Simulation summary

Calculations on Cd1 O4 Sn2 Zn1 (Pmm2) (at a pressure of 3 GPa) with r²SCAN+D3(BJ) yield a density of states within about 0.2 eV of the Fermi energy of 0.106 states/eV per atom.
With DFT (PBE), we obtain for Cd1 In2 Se4 (I-4m2) a ρ of 5.978 g cm⁻³, an average nearest-neighbor distance of 2.703 Å, an a-axis lattice constant of 5.738 Å, a lattice constant c of 11.10 Å and a min. NN distance for In of 2.662 Å. As measured, Cd1 In2 Se4 (tetragonal pseudocubic, P-42m) has a density of 5.54 g/cm³.
With DFT (PBEsol), we obtain for Al1 Mo6 Pt1 (P-4m2) (+3% uniaxial deformation along [100], cell otherwise fixed) an average nearest-neighbor distance of 2.547 Å, a shortest Pt nearest-neighbour distance of 2.766 Å and a distance from Pt to its farthest first-shell neighbor of 2.831 Å.
Calculations on FeCoNi (I4mm) with EAM (force field) yield a volume of 11 A^3/atom.
Calculations on Cu2 Si4 Ta1 Y1 (P4mm) ((110) biaxial strain, ε = +2.4%) with DFT (PBEsol) yield an a-axis lattice constant of 3.659 Å, a lattice constant c of 9.598 Å, a ρ of 6.586 g cm⁻³, an average nearest-neighbor distance of 2.516 Å, a shortest Cu nearest-neighbour distance of 2.366 Å and a distance from Cu to its farthest first-shell neighbor of 2.634 Å.
Calculations on La2 N1 P1 (R-3m) ((0001) biaxial strain, ε = -1%) with PET-OMAD-S (machine-learned potential) (remark: without LO-TO splitting) yield a highest optical phonon frequency at Γ of 400 cm⁻¹.
With DFT (PBE), we obtain for a sheet of SnP2S6 (+4% biaxial strain in its plane) an EA of 5.3 eV.
Calculations on V2C (P-3m1) with AM05 yield a density of states within about 0.2 eV of the Fermi energy of 0.505 states/eV per atom and a mean Fermi velocity ⟨v_F⟩ of 2.141 10⁵ m/s.